First-principles data

When ordered ZnS0.6Te0.4 [Imm2, No. 44] is calculated with DFT-PBEsol, the average electron effective mass is 0.12 m_0.
When Na2SrSnS4 [I-42m] is calculated with LDA+SOC, the average electron effective mass is 0.28 m_0.